| crystal | space group | method | result |
|---|---|---|---|
| As$_{2}$GaSc$_{6}$Se$_{3}$ | C2/m, No. 12 | r2SCAN | density of states at the Fermi level 0.29 per eV per atom |
| Cu2MnInS4 | #121 | r2SCAN | In 5p electron count per atom (filled states) 1.6; S 3p electron count per atom (filled states) 4.9; DOS-weighted average of E − E$_{F}$ over occupied S 3p states -3.64 eV |